{"formula": "SiSe2", "sg": "P21/c", "xc": "r²SCAN+rVV10 shifted to the HSE06 gap", "onset of direct absorption at 1 per μm [eV]": 3.49, "computed onset above band gap [eV]": 0.24, "onset of direct absorption at 10 per μm [eV]": 3.98, "direct absorption at 589 nm [per μm]": 0.00, "efficiency of an ideal solar cell 0.5 μm thick by direct absorption [%]": 1.5}
{"formula": "BiCdVO5", "sg": "Pna21", "xc": "r²SCAN shifted to the HSE06 gap", "onset of direct absorption at 1 per μm [eV]": 3.99, "computed onset above band gap [eV]": 0.06, "onset of direct absorption at 10 per μm [eV]": 4.40, "direct absorption at 589 nm [per μm]": 0.00, "efficiency of an ideal solar cell 0.5 μm thick by direct absorption [%]": 0.0}
{"formula": "LuSbI₆", "sg": "C2, no. 5", "xc": "r²SCAN shifted to the HSE06 gap + spin-orbit coupling", "onset of direct absorption at 1 per μm [eV]": 2.83, "computed onset above band gap [eV]": 0.07, "onset of direct absorption at 10 per μm [eV]": 2.93, "direct absorption at 589 nm [per μm]": 0.00, "efficiency of an ideal solar cell 0.5 μm thick by direct absorption [%]": 6.5}
{"formula": "C8H8O4Zn", "sg": "P-1", "xc": "r²SCAN+rVV10 shifted to the HSE06 gap", "onset of direct absorption at 1 per μm [eV]": 5.64, "computed onset above band gap [eV]": 0.00, "onset of direct absorption at 10 per μm [eV]": 5.91, "direct absorption at 589 nm [per μm]": 0.00, "efficiency of an ideal solar cell 0.5 μm thick by direct absorption [%]": 0.0}
{"formula": "Rb₂BeCl₄", "sg": "P2₁/m, no. 11", "xc": "r²SCAN+rVV10 shifted to the HSE06 gap", "onset of direct absorption at 1 per μm [eV]": 7.09, "computed onset above band gap [eV]": 0.24, "onset of direct absorption at 10 per μm [eV]": 7.92, "direct absorption at 589 nm [per μm]": 0.00, "efficiency of an ideal solar cell 0.5 μm thick by direct absorption [%]": 0.0}
{"formula": "Y₂Mo₃O₁₂", "sg": "Pba2, no. 32", "xc": "r²SCAN shifted to the HSE06 gap", "onset of direct absorption at 1 per μm [eV]": 5.19, "computed onset above band gap [eV]": 0.15, "onset of direct absorption at 10 per μm [eV]": 5.57, "direct absorption at 589 nm [per μm]": 0.00, "efficiency of an ideal solar cell 0.5 μm thick by direct absorption [%]": 0.0}
{"formula": "Mg₅O₄(OH)₂", "sg": "P3̄m1, no. 164", "xc": "r²SCAN+rVV10 shifted to the HSE06 gap", "onset of direct absorption at 1 per μm [eV]": 6.04, "computed onset above band gap [eV]": 0.03, "onset of direct absorption at 10 per μm [eV]": 7.28, "direct absorption at 589 nm [per μm]": 0.00, "efficiency of an ideal solar cell 0.5 μm thick by direct absorption [%]": 0.0}
{"formula": "AcMoO3", "sg": "Imma", "xc": "r²SCAN+U shifted to the HSE06 gap", "onset of direct absorption at 1 per μm [eV]": 3.30, "computed onset above band gap [eV]": 0.43, "onset of direct absorption at 10 per μm [eV]": 3.56, "direct absorption at 589 nm [per μm]": 0.00, "efficiency of an ideal solar cell 0.5 μm thick by direct absorption [%]": 2.0}
{"formula": "orthorhombic ErCrO₃", "xc": "r²SCAN+U shifted to the HSE06 gap", "remark": "4f levels left out", "onset of direct absorption at 1 per μm [eV]": 4.67, "computed onset above band gap [eV]": 0.23, "onset of direct absorption at 10 per μm [eV]": 5.28, "direct absorption at 589 nm [per μm]": 0.00, "efficiency of an ideal solar cell 0.5 μm thick by direct absorption [%]": 0.0}
{"formula": "KMgMoCl₆", "sg": "P3̄1c, no. 163", "xc": "r²SCAN+U+rVV10 shifted to the HSE06 gap", "onset of direct absorption at 1 per μm [eV]": 4.16, "computed onset above band gap [eV]": 0.41, "onset of direct absorption at 10 per μm [eV]": 5.28, "direct absorption at 589 nm [per μm]": 0.00, "efficiency of an ideal solar cell 0.5 μm thick by direct absorption [%]": 0.0}
{"formula": "orthorhombic-I HfO2", "sg": "Pbca", "xc": "r²SCAN shifted to the HSE06 gap", "onset of direct absorption at 1 per μm [eV]": 6.18, "computed onset above band gap [eV]": 0.21, "onset of direct absorption at 10 per μm [eV]": 6.74, "direct absorption at 589 nm [per μm]": 0.00, "efficiency of an ideal solar cell 0.5 μm thick by direct absorption [%]": 0.0}
{"formula": "C₄H₇NO₄", "sg": "P2₁, no. 4", "xc": "r²SCAN+rVV10 shifted to the HSE06 gap", "onset of direct absorption at 1 per μm [eV]": 6.48, "computed onset above band gap [eV]": 0.25, "onset of direct absorption at 10 per μm [eV]": 7.01, "direct absorption at 589 nm [per μm]": 0.00, "efficiency of an ideal solar cell 0.5 μm thick by direct absorption [%]": 0.0}
{"formula": "Gd3SbO7", "sg": "Cmcm", "xc": "r²SCAN shifted to the HSE06 gap", "onset of direct absorption at 1 per μm [eV]": 5.14, "computed onset above band gap [eV]": 0.51, "onset of direct absorption at 10 per μm [eV]": 5.68, "direct absorption at 589 nm [per μm]": 0.00, "efficiency of an ideal solar cell 0.5 μm thick by direct absorption [%]": 0.0}
{"formula": "Sr₂BiSbO₆", "sg": "P2₁/c, no. 14", "xc": "r²SCAN shifted to the HSE06 gap + spin-orbit coupling", "onset of direct absorption at 1 per μm [eV]": 3.56, "computed onset above band gap [eV]": 0.73, "onset of direct absorption at 10 per μm [eV]": 3.72, "direct absorption at 589 nm [per μm]": 0.00, "efficiency of an ideal solar cell 0.5 μm thick by direct absorption [%]": 0.8}
{"formula": "Hg₂GeF₈", "sg": "C2/m, no. 12", "xc": "r²SCAN shifted to the HSE06 gap", "onset of direct absorption at 1 per μm [eV]": 4.17, "computed onset above band gap [eV]": 0.71, "onset of direct absorption at 10 per μm [eV]": 5.37, "direct absorption at 589 nm [per μm]": 0.00, "efficiency of an ideal solar cell 0.5 μm thick by direct absorption [%]": 0.0}
{"formula": "monoclinic Gd₂O₃", "sg": "C2/m, no. 12", "xc": "r²SCAN shifted to the HSE06 gap", "onset of direct absorption at 1 per μm [eV]": 5.54, "computed onset above band gap [eV]": 0.25, "onset of direct absorption at 10 per μm [eV]": 6.05, "direct absorption at 589 nm [per μm]": 0.00, "efficiency of an ideal solar cell 0.5 μm thick by direct absorption [%]": 0.0}
{"formula": "Cs2RuO2F4", "sg": "C2/m", "xc": "r²SCAN shifted to the HSE06 gap", "onset of direct absorption at 1 per μm [eV]": 3.23, "computed onset above band gap [eV]": 0.13, "onset of direct absorption at 10 per μm [eV]": 5.05, "direct absorption at 589 nm [per μm]": 0.00, "efficiency of an ideal solar cell 0.5 μm thick by direct absorption [%]": 1.3}
{"formula": "Cs₆PbBr₈", "sg": "R3̄, no. 148", "xc": "r²SCAN shifted to the HSE06 gap + spin-orbit coupling", "onset of direct absorption at 1 per μm [eV]": 4.09, "computed onset above band gap [eV]": 0.02, "onset of direct absorption at 10 per μm [eV]": 4.09, "direct absorption at 589 nm [per μm]": 0.00, "efficiency of an ideal solar cell 0.5 μm thick by direct absorption [%]": 0.0}
{"formula": "ZnCoP₂O₇", "sg": "C2, no. 5", "xc": "r²SCAN+U shifted to the HSE06 gap", "onset of direct absorption at 1 per μm [eV]": 5.00, "computed onset above band gap [eV]": 0.04, "onset of direct absorption at 10 per μm [eV]": 7.02, "direct absorption at 589 nm [per μm]": 0.00, "efficiency of an ideal solar cell 0.5 μm thick by direct absorption [%]": 0.0}
{"formula": "MnO₂", "sg": "R3̄m, no. 166", "xc": "r²SCAN+U+rVV10 shifted to the HSE06 gap", "onset of direct absorption at 1 per μm [eV]": 3.47, "computed onset above band gap [eV]": 0.17, "onset of direct absorption at 10 per μm [eV]": 3.80, "direct absorption at 589 nm [per μm]": 0.00, "efficiency of an ideal solar cell 0.5 μm thick by direct absorption [%]": 1.3}
{"formula": "Fr₂CoSiO₄", "sg": "Cmc2₁, no. 36", "xc": "r²SCAN+U shifted to the HSE06 gap", "onset of direct absorption at 1 per μm [eV]": 4.41, "computed onset above band gap [eV]": 0.56, "onset of direct absorption at 10 per μm [eV]": 5.14, "direct absorption at 589 nm [per μm]": 0.00, "efficiency of an ideal solar cell 0.5 μm thick by direct absorption [%]": 0.0}
{"formula": "RbBiVI₆", "sg": "P312, no. 149", "xc": "r²SCAN+U+rVV10 shifted to the HSE06 gap", "onset of direct absorption at 1 per μm [eV]": 3.12, "computed onset above band gap [eV]": 0.09, "onset of direct absorption at 10 per μm [eV]": 3.48, "direct absorption at 589 nm [per μm]": 0.00, "efficiency of an ideal solar cell 0.5 μm thick by direct absorption [%]": 3.3}
{"formula": "C₁₆H₁₄IN₃O₂", "sg": "P1, no. 1", "xc": "r²SCAN+rVV10 shifted to the HSE06 gap", "onset of direct absorption at 1 per μm [eV]": 3.98, "computed onset above band gap [eV]": 0.03, "onset of direct absorption at 10 per μm [eV]": 4.14, "direct absorption at 589 nm [per μm]": 0.00, "efficiency of an ideal solar cell 0.5 μm thick by direct absorption [%]": 0.0}
{"formula": "Y₂(SO₄)₃", "sg": "R3̄c, no. 167", "xc": "r²SCAN shifted to the HSE06 gap", "onset of direct absorption at 1 per μm [eV]": 7.80, "computed onset above band gap [eV]": 0.02, "onset of direct absorption at 10 per μm [eV]": 7.88, "direct absorption at 589 nm [per μm]": 0.00, "efficiency of an ideal solar cell 0.5 μm thick by direct absorption [%]": 0.0}